Calculated properties

## non-crystalline HfSiO4, reaction Hf-O + CH3OH → Hf-OCH3 + H-O of one molecule with one Hf-O bond, representative Hf–O bond of 2.11 Å, attacked Hf 6-coordinated by O, leaving O bonded to 1 Si and 2 Hf at 92° and 135° to the bond, transition state
r²SCAN+rVV10 results
remark: a learned potential made the glass; other bonds change too; the attacked bond doesn't fully break
attacked-Hf Bader charge: 2.67 e
Bader charge on the leaving O atom: -1.46 e
Bader charge q of the O from the incoming molecule: -1.27 e
q_Bader(transferred H): 0.67 e

## non-crystalline HfAl2O5, reaction Hf-O + NH3 → Hf-NH2 + H-O of one molecule with one Hf-O bond, representative Hf–O bond of 2.12 Å, attacked Hf 6-coordinated by O, leaving O bonded to 2 Al and 1 Hf at 117° and 132° to the bond, product state
r²SCAN+rVV10 results
remark: a learned potential made the glass; other bonds change too; the attacked bond doesn't fully break
attacked-Hf Bader charge: 2.65 e
Bader charge on the leaving O atom: -1.42 e
Bader charge q of the N from the incoming molecule: -1.51 e
q_Bader(transferred H): 0.65 e

## amorphous Hf2Si2O5N2, reaction Hf-O + NH3 → Hf-NH2 + H-O of one molecule with one Hf-O bond, at one 2.24 Å bond picked for a low transition state, with the attacked Hf bonded to 6 O, and the leaving O to 1 Si and 2 Hf at angles of 98° and 142° to the bond, with the molecule beside it, before it reacts
r²SCAN+rVV10 results
remark: a learned potential made the glass; other bonds change too
attacked-Hf Bader charge: 2.61 e
Bader charge on the leaving O atom: -1.52 e
Bader charge q of the N from the incoming molecule: -1.43 e
q_Bader(transferred H): 0.49 e